With PBEsol, we obtain for V substituting for Ti (site 6 of 6) in Ti2CN (P3m1) (1 in 24) an energy of substitution of 1.61 eV. With PET-OMAD-S (machine-learned potential), we obtain for the (100) surface of Au3Ag6In2 (C2/m) (8.7 Å film) a γ_surf of 1.12 J m-2. Calculations on a Si_{Bi}^0 center in a sheet of Bi1 Si1 Te3 (periodic cell with 30 atoms) with LDA yield an E_vac − EF of 5.09 eV. With r2SCAN+rVV10, we obtain for Ba substituting for K in a sheet of KOsOBr4 (1 in 4) a density of states N(E) averaged over approximately EF ± 0.4 eV of 0.544 states/eV per atom, a degree of spin polarisation around EF of -6.95 % and a highest spin magnetic moment among all atomic sites of 0.184 μ_B. With rVV10, we obtain for a W_{Nb} center in 2H-NbSe2 (site fraction 1/8) an energy of substitution of 1.06 eV. Calculations on a H_{i}^0 center in Fr1 Po2 Y1 (P6_3/mmc) (periodic cell with 32 atoms) with HSE06 yield a calculated maximum bandgap in the neighbourhood of the Fermi energy of 1.018 eV and a calculated HOMO-LUMO energy gap ΔEHL of 0.000 eV. Calculations on a 2D sheet of Nb2 Se6 Ti1 (C2/m) (1-layer) with r2SCAN+rVV10 yield a formation enthalpy of -0.99 eV/atom. With r2SCAN+rVV10, we obtain for a Mn_{Cu} center (site 2 of 2) in Cu3 P1 Se4 (Pmn2_1) (site fraction 1/12) (remark: doubtful: it includes the strain energy of another functional's geometry) an energy of substitution of -0.28 eV. With SCAN+rVV10, we obtain for a V_{Ta}^0 center (6-fold site) in Mg1 O8 Ta2 Ti1 (C2) (periodic cell with 24 atoms) a total magnetic moment per cell of 5 μ_B and a highest spin magnetic moment among all atomic sites of 0.967 μ_B. Calculations on a Sb_{Sn}^0 center (next to 11 Ag and 1 Cu) in Ag11 Cu1 Sb1 Sn3 (Pmm2) (periodic cell with 32 atoms) with LDA yield a density of states N(E) averaged over approximately EF ± 0.4 eV of 0.258 states/eV per atom. Calculations on BaZn2Al5 (Immm) with PBEsol yield a K0 of 63 GPa. Calculations on Al4 Ir3 (0001) (R-3m) (6.7 Å thick) with PET-MAD-S 1.6 (machine-learned potential) yield a γ_surf of 1.74 J m-2.